Simulation summary

gas-phase dissociative electron attachment e⁻ + SbH2(NEt2) → SbH2 + NEt2⁻ | r²SCAN-D4//ωB97X-D3(BJ) (remark: not checked against measurements) | thermochemical threshold energy at 0 K: 1.13 eV
pristine (010) facet of β-phase Ga₂O₃, surface Ga atom (bonded to 4 O; 0.7 Å below the adsorbate-free surface's top heavy atom) beside intact adsorbed MoF6, coverage 0.73 per nm² | r²SCAN+rVV10 (remark: the surface is metastable, as it has a lower form; partly dissociated, with a bond stretched by over 18%; at best metastable, as a reacted form is lower; a bond of the surface opens) | shortest bond length Ga-O: 1.80 Å | longest bond length Ga-O: 2.09 Å